Compound & System & Method & Remark & Result \\
\hline
a free-standing (101) film of 8 cation layers cut from polar orthorhombic (Pca21) Hf0.5Zr0.5O2 & polar axis c, Hf and Zr in alternate planes, 1×2 cell, with 3 × (F⁻ added on the positive face and O replaced by F on the negative face) per 74 Å² cell & one-shot HSE06 on r2SCAN+rVV10 orbitals and geometries & not checked against measurements; includes the effect of the field from its faces' net charge & slab excess energy over the bulk crystal and isolated HF and H₂O at 0 K, divided by the combined area of both faces 0.785 J/m^2; relative energy ΔE with the bulk m-phase (P21/c) and isolated HF and H₂O at 0 K as reference states 291.5 meV per cation; formation energy per surface charge pair from the bare film and HF, with H₂O as byproduct (negative values are favorable) -3.119 eV \\
polar o-phase (Pca21) ZrO₂ (001) film with 6 layers of metal ions and vacuum on both sides & polar axis c, with 1 HCl taken up on each face per 27 Å² cell, faces named by its polarization as cut & HSE06 on r2SCAN+rVV10 geometries & not checked against measurements; the film left that phase as it relaxed, and what it became depends on the search & slab energy in excess of the bulk crystal and free HCl at 0 K, divided by the total area of both surfaces 0.537 J/m^2; formation energy relative to monoclinic P21/c bulk and gas-phase HCl at 0 K 211.8 meV per cation \\
a free-standing (011) film of 5 cation layers cut from polar orthorhombic (Pca21) HfO2 & polar axis c, bare & LDA on r2SCAN+rVV10 geometries & not checked against measurements; includes the effect of the field from its faces' net charge & slab energy in excess of the bulk crystal divided by the total area of both surfaces 1.996 J/m^2; energy with respect to the bulk monoclinic (P21/c) phase 974.0 meV per cation \\
unsupported ultrathin film of rutile-phase GeO₂ (P42/mnm) consisting of 2 cation planes parallel to (101) & bare & HSE06 on r2SCAN+rVV10 geometries & not checked against measurements; the film left that phase as it relaxed, and what it became depends on the search & slab energy in excess of the bulk crystal divided by the total area of both surfaces 0.919 J/m^2; E − E_bulk(rutile, P42/mnm) 664.4 meV per cation; absolute difference in E_vac between the top and bottom surfaces 0.00 eV \\